formula; system; functional; remark; ETS − EIS, with the reactants adsorbed separately as the initial state [eV]
surface step SiH₄* + F* → SiH₃* + HF* on the (111) face of molybdenum; -; RPBE//rev-vdW-DF2; "the barrier may be far too high, as the path may not begin at the reactant's lowest pose; probably too high; only an estimate, as no saddle converged"; 0.76
reaction Ru(acac)3* + O* → Ru(CH3C(O)CHC(CH2)O)(acac)2* + OH* on Ru(0001) precovered with 5.0 O per nm²; 1.59 nm² cell, acac: acetylacetonate; optB88-vdW//rev-vdW-DF2; the same calculation in rev-vdW-DF2 missed its lab check on clean surfaces' barriers; 0.98
surface step C₂H₂* + O* → CHC* + OH* on the (211) face of rhodium; -; optB88-vdW//rev-vdW-DF2; the same calculation in rev-vdW-DF2 missed its lab check; 1.30
surface step CCHCHCCCH₂CC* + O* → CCHCHCCCHCC* + OH* on the (211) face of iridium; -; r2SCAN+rVV10//rev-vdW-DF2; the same calculation in rev-vdW-DF2 missed its lab check; 1.74